Simulation summary

[r²SCAN+rVV10 with HSE06 band edges] tetragonal SrMoO4(001) covered by tetragonal Ba4As2O(001): valence-band offset (Ba4As2O minus SrMoO4) = 4.10 eV, conduction-band offset (Ba4As2O minus SrMoO4) = 0.0531 eV
[a dielectric-dependent hybrid + SOC] interface of β-Ga2O3 with β-Al0.25In0.25Ga1.5O3 on β-Ga2O3(−201): conduction-band offset (β-Al0.25In0.25Ga1.5O3 minus β-Ga2O3) = 0.0993 eV, calculated band gap of β-Ga2O3 = 5.05 eV, calculated band gap of β-Al0.25In0.25Ga1.5O3 = 5.05 eV
[r²SCAN+rVV10] zircon GdVO4(110)/trigonal SrSb2O6(11-20) stack: interfacial work of separation = 1.70 J m⁻², shortest distance across the interface = 2.06 Å, dipole potential step across the interface = 0.0405 eV
[r²SCAN+rVV10] rhombohedral Sr2NI(10-14)/trigonal SiO2(10-10) stack: shortest distance across the interface = 1.65 Å